Computed values

With DD-RSH-CAM, we obtain for Ir incorporated on the B sublattice in c-boron arsenide a d$_{min}$(Ir–As), q = 0 of 2.26 angstrom, a displacement of Ir from the lattice site in charge state 0 of 0.29 angstrom, a d$_{min}$(Ir–As), q = -1 of 2.27 angstrom and a displacement of Ir from the lattice site in charge state -1 of 0.29 angstrom.